Computed values

Formula & Symmetry & System & Method & Remark & Result \\
\hline
CoOs₃Si₄ & No. 146 & - & DFT (r2SCAN) & - & compression modulus 234 GPa \\
CuGaSeS & No. 24 & - & r²SCANh & - & mean atomic volume 20.1 Å³/atom \\
Na₅VWSe₈ & No. 5 & - & r²SCAN+rVV10 & - & heat of formation -0.92 eV per atom \\
Sc4Hf3O12 & R3 & interstitial Cu & r²SCAN, against HSE06's band edges & - & position of the defect's donor level below E_CBM 1.22 eV; energy of the defect's acceptor level (E_VBM = 0) 4.79 eV; distance of the deepest charge transition level from the closer band edge 2.29 eV \\
TaGeAs & No. 129 & - & DFT (LDA) & - & compression modulus 169 GPa \\
LiAlS2 & R-3m & - & r²SCAN+rVV10 & - & compression modulus 69 GPa \\
RhMoTe₄ & No. 31 & - & r²SCAN+D4 & - & modulus of rigidity 19 GPa; Young's modulus 49 GPa \\
CaSe & No. 194 & (112̄4) surface & DFT (r2SCAN) & - & valence band maximum below the vacuum level 4.79 eV \\
Ba₁₆LaCu₇TaTe₇O₄₈ & No. 65 & - & r²SCAN+U & the magnetic order is undecided & energy gain of the FM state over the most stable alternative spin configuration -13 meV per magnetic atom \\
Y6IrAl & Pmc21 & - & DFT (r2SCAN) & - & density 5.47 g/cc; energy relative to competing phases 51 meV per atom; atomization energy per atom 4.81 eV per atom; D(E_F) 0.71 per eV per atom \\
YRh₂Si & No. 194 & slab: large & DFT (r2SCAN) & - & r2SCAN-calculated adsorption energy E_ads for H₂O -1.10 eV; r2SCAN-calculated adsorption energy E_ads for NH₃ -1.13 eV; ΔE_ad(H₂O) − ΔE_ad(NH₃) from DFT with r²SCAN 0.030 eV \\
Si₉O₄N₆ & No. 4 & - & DFT (r2SCAN) & - & mean atomic volume 13.2 Å³/atom \\
CaNiSb₂ & No. 122 & - & HSE06+D3 & - & magnetization M 0.00 Bohr magnetons per atom \\
TiMnCo & No. 74 & (010) surface & DFT (r2SCAN) & - & E_surf 2.28 J/m2 \\
Li₂Sr₃B₂₆ & No. 55 & - & DFT (r2SCAN) & - & heat of formation -0.39 eV per atom \\
Na₄Ag₂MnCl₈ & No. 47 & - & r²SCAN+rVV10 & - & density 3.20 g/cc; energy relative to competing phases 12 meV per atom; atomization energy per atom 3.30 eV per atom \\
Zn₆As₃Br₂Cl & No. 55 & - & r²SCAN+rVV10 & - & magnetization M 0.00 Bohr magnetons per atom \\
Co₃Ga₂Sn & No. 129 & - & DFT (r2SCAN) & - & mean atomic volume 14.6 Å³/atom \\
Cu₃Sn₂Si₃P₆ & No. 217 & - & r²SCAN+rVV10 & - & heat of formation -0.15 eV per atom \\
Ba₂ScPaO₆ & No. 225 & - & DFT (r2SCAN) & - & density 6.85 g/cc; energy relative to competing phases 5 meV per atom; atomization energy per atom 6.78 eV per atom \\
KGd₃O₂NBr₃ & No. 69 & - & r²SCAN+rVV10 & - & heat of formation -2.64 eV per atom \\
Sr2ThO4 & Pbam & (010) surface & DFT (r2SCAN) & on (010), next to O, Sr and Th & dissociative chemisorption energy of H₂ with fragments on neighbouring sites at the r²SCAN level -0.43 eV \\
NaBa2Y2Os6Si6 & I4/mmm & - & DFT (r2SCAN) & - & magnetization M 0.00 Bohr magnetons per atom \\
Rh₅Cd₂SiB₂ & No. 47 & - & DFT (r2SCAN) & - & mean atomic volume 13.3 Å³/atom \\